{"compound": "Ag₂HgSiTeSe₃", "space_group": "No. 8", "method": "r²SCAN+rVV10", "average QTAIM charge of Ag [e]": 0.29, "average QTAIM charge of Hg [e]": 0.37, "average QTAIM charge of Si [e]": 1.88, "average QTAIM charge of Te [e]": -0.31, "average QTAIM charge of Se [e]": -0.84}
{"compound": "CaMgCdF₆", "space_group": "No. 102", "method": "r²SCAN shifted to the HSE06 gap", "static refractive index n(0)": 1.44, "electronic contribution to the dielectric constant": 2.08, "real refractive index (589 nm)": 1.45, "static electronic birefringence": 0.023, "double refraction for 589 nm light": 0.023, "Abbe value": 90}